Calculated properties

We ran HSE06 hybrid DFT on Hg2Cd2Se3Te in No. 6 ((100) in-plane biaxial strain of +1.5%) and found that its calculated bandgap is 0.30 eV.

We ran HSE06 hybrid DFT on beta-tungsten ((001)-plane biaxial strain: +1.5%, cell clamped out of plane) and found that its calculated bandgap is 0.00 eV. In the lab, unstrained W (β, Pm-3n) shows a band gap of 0 eV (a metal, no gap).

When tetragonal zircon BVO ((001) in-plane biaxial strain of -1.6%) is calculated with LMBJ, the calculated bandgap is 2.96 eV.

When Bi3GaSe6 in No. 160 is calculated with DD-r2SCANH+SOC (remark: doubtful: the k-points may have missed a band edge, or a crossing of bands), the calculated bandgap is 0.38 eV.

We ran DFT (PBEsol) on Au2ZnSiS2Te2 in No. 5 and found that its calculated bandgap is 1.05 eV.

When ZnHg3Se4 in No. 38 is calculated with BEEF-vdW, the calculated bandgap is 0.00 eV.

We ran DD-RSH-CAM on Cd4Zn4S7Se in No. 156 and found that its calculated bandgap is 2.29 eV.

We ran DFT (PBEsol) on Ga6PAs5 in No. 156 and found that its calculated bandgap is 0.57 eV.

When In2AuAlSb2P2 in No. 1 (using the In2GaAlSb2P2 cell parameters) is calculated with HSE06 hybrid DFT, the calculated bandgap is 0.00 eV.

We ran DD-r2SCANH on In3AlO6 in P-6m2 (+1.6% uniaxial strain along [11-20], other dimensions held) and found that its calculated bandgap is 3.46 eV.

When K3NaS4O10 in No. 6 is calculated with BLYP, the calculated bandgap is 3.31 eV.

We ran HSE06 hybrid DFT on TiNiGe in No. 189 and found that its calculated bandgap is 0.00 eV.

We ran HSE06+D3(BJ) on chloromagnesite (magnesium dichloride) and found that its calculated bandgap is 7.03 eV. In the lab, it shows a band gap of 9.2 eV.

When rubidium hexabromostannate in No. 87 is calculated with evGW0@r2SCAN, the calculated bandgap is 3.82 eV.

When WPd2 in No. 71 ((001) in-plane biaxial strain of +1%) is calculated with DFT (PBEsol), the calculated bandgap is 0.00 eV.

When BeCdGeSO3 in P1 is calculated with HSE06 hybrid DFT, the calculated bandgap is 3.36 eV.

When lanthanum fluoride sulfide in No. 187 is calculated with HSE06 hybrid DFT, the calculated bandgap is 2.56 eV. Experimentally, LaSF (tetragonal, PbFCl type, P4/nmm) has an optical gap of 3.0 eV (diffuse reflectance).

When YAlN2 in No. 156 (uniaxial strain ∥ [1-100]: -1.5%) is calculated with DFT (PBEsol), the calculated bandgap is 1.75 eV.

We ran HSE12s on Sr4PbTe5 in No. 87 and found that its calculated bandgap is 2.33 eV.

We ran B3PW91 on half-Heusler LiCdSb and found that its calculated bandgap is 1.36 eV.

When BaIrF6 in R-3m is calculated with v2-sregTM, the calculated bandgap is 0.00 eV.

We ran MS0 on Al2B in No. 164 and found that its calculated bandgap is 0.00 eV.

When SrIn2P2 in No. 166 is calculated with r2SCANh, the calculated bandgap is 1.02 eV.

We ran GAM on Sn9Si in I-4 and found that its calculated bandgap is 0.00 eV.